Cd2SeTe (space group Cm), +1% biaxial strain in the (001) plane
functional: PET-OMAD-S (machine-learned potential)
energy relative to the unstrained cell: 1.436 meV/atom
mean in-plane stress, positive in tension: 0.726 GPa

PbSiGe2 (space group P3m1), -1.5% biaxial strain in the (0001) plane
functional: PET-MAD-S 1.6 (machine-learned potential)
energy relative to the unstrained cell: 4.312 meV/atom
mean in-plane stress, positive in tension: -1.763 GPa

SiGe (space group P-6m2), -1.6% biaxial strain in the (0001) plane
functional: r²SCAN
energy relative to the unstrained cell: 7.670 meV/atom
mean in-plane stress, positive in tension: -3.705 GPa

LiNbO2S (space group Cc), +0.75% biaxial strain in the (001) plane
functional: GGA-PBEsol
energy relative to the unstrained cell: 0.543 meV/atom
mean in-plane stress, positive in tension: 1.076 GPa

lanthanum yttrium niobium oxide (LaYNb2O8) (space group P2), +1.5% biaxial strain in the (100) plane, other dimensions held
functional: PET-OMat-S (machine-learned potential)
energy relative to the unstrained cell: 5.413 meV/atom
mean in-plane stress, positive in tension: 4.166 GPa

gallium aluminum phosphide (Ga5AlP6) (space group Pm), -1.5% biaxial strain in the (001) plane
functional: GFN1-xTB (tight binding)
energy relative to the unstrained cell: 4.928 meV/atom
mean in-plane stress, positive in tension: -2.422 GPa

Na4BrCl3 (space group Pm-3m), +4.5% biaxial strain in the (001) plane, other dimensions held
functional: PET-MAD-S 1.6 (machine-learned potential)
energy relative to the unstrained cell: 16.48 meV/atom
mean in-plane stress, positive in tension: 2.218 GPa

La3Y3TaNbO14 (space group P1), -1.6% biaxial strain in the (001) plane
functional: SevenNet-0 (machine-learned potential)
energy relative to the unstrained cell: 4.671 meV/atom
mean in-plane stress, positive in tension: -3.322 GPa

ZrPtS4, sheet, -0.8% uniaxial strain along a shortest lattice vector
functional: GFN1-xTB (tight binding)
energy relative to the unstrained cell: 0.392 meV/atom
uniaxial stress, positive in tension: -0.422 N/m

GaPN2O (space group Cm), +1.5% biaxial strain in the (001) plane
functional: GGA-PBEsol
energy relative to the unstrained cell: 5.146 meV/atom
mean in-plane stress, positive in tension: 4.812 GPa

ZrSnSe2Te2, sheet, +3% biaxial strain in its plane
functional: MACE-MPA-0 (machine-learned potential)
energy relative to the unstrained cell: 14.50 meV/atom
mean in-plane stress, positive in tension: 1.552 N/m

cadmium tin sulfide (CdSnS3), sheet, -0.75% biaxial strain in its plane
functional: PET-OMAD-S (machine-learned potential)
energy relative to the unstrained cell: 0.747 meV/atom
mean in-plane stress, positive in tension: -0.637 N/m

Mg-Ru-Sn compound MgRuSn4 (space group I4/mcm), +1.2% biaxial strain in the (001) plane
functional: PET-OMat-S (machine-learned potential)
energy relative to the unstrained cell: 2.997 meV/atom
mean in-plane stress, positive in tension: 1.769 GPa

Ba2SrHfTi2O9 (space group Cmmm), +2% biaxial strain in the (001) plane
functional: r²SCAN
remark: doubtful
energy relative to the unstrained cell: 10.91 meV/atom

Al2NP (space group P3m1), -0.75% biaxial strain in the (10-10) plane
functional: MACE-MPA-0 (machine-learned potential)
energy relative to the unstrained cell: 1.176 meV/atom
mean in-plane stress, positive in tension: -1.658 GPa

NbMoS3Se, sheet, -1% biaxial strain in its plane
functional: SevenNet-l3i5 (machine-learned potential)
energy relative to the unstrained cell: 2.483 meV/atom
mean in-plane stress, positive in tension: -1.265 N/m